{"compound": "Ge11C", "space_group": "P3m1", "system": "+0.8% biaxial strain in the (0001) plane", "method": "r2SCAN", "volume [Å^3/atom]": 21}
{"compound": "ordered Si1.5Ge0.5C", "space_group": "Imm2", "system": "[100] axis strained uniaxially by +0.8%", "method": "PBEsol", "volume [Å^3/atom]": 13}